monoclinic HfO2, O vacancy defect paired with a Sc-on-Hf substitution (VO–ScHf), O site surrounded by 3 Hf atoms averaging 2.08 Å away, m_tot(q = 0) = 1 μB, m_tot(q = -1) = 0 μB, q = -1 not in its ground-state configuration | HSE06 (remark: the host also self-traps holes; such values missed their lab check) | emission width at 0 K (hole capture at charge -1) 0.50 eV